Calculated properties

When Cu2MgHfS4 in P-3m1, #164 is calculated with MACE-MPA-0 (machine-learned potential), the C11 is 65.35 GPa, the C12 is 40.14 GPa, the C13 is 62.25 GPa, the C33 is 210.2 GPa and the C44 is -1.85 GPa.